First-principles data

- BaPd2PAs in #99: PET-OMat-S (machine-learned potential) bulk modulus 59 GPa
- Ta3Al5 in #47: PET-OMAD-S (machine-learned potential) bulk modulus 143 GPa
- rock salt TiN in #225: LDA bulk modulus 326 GPa [lab value: bulk modulus 277 GPa]
- Rb4Br3Cl in #221: PBE bulk modulus 12 GPa